DFT results

When an ultrathin sheet of Hf$_4$Se$_8$Te$_2$Zr is calculated with r²SCAN, the electron affinity (EA) is 4.94 eV.
We ran AM05 on a (110)-oriented surface of tetragonal AgPd$_5$Zn$_4$ (space group No. 123) (8.2 Å film) and found that its electron work function is 4.26 eV.